{"formula": "Mg6TiO8", "sg": "Fm-3m, #225", "xc": "r2SCAN+rVV10", "calculated VBM–CBM gap [eV]": 4.13}
{"formula": "Y3NiGaS7", "sg": "P63", "xc": "r2SCAN+DMFT at 600 K", "relative spectral weight of the magnetic ions at the poorer edge of that gap [%]": 30}